Q: What does PBEsol give for a (100)-oriented surface of tetragonal ordered PbS<sub>0.5</sub>Se<sub>0.5</sub> in #129 (8.6 Å film)?
A: The surface energy γ is 0.33 J/m2.

Q: What does PBEsol give for a (110)-oriented surface of orthorhombic FeCo<sub>2</sub>NiB<sub>2</sub> in #42 (3.6 Å film)?
A: The net magnetization is 0.87 μB/atom.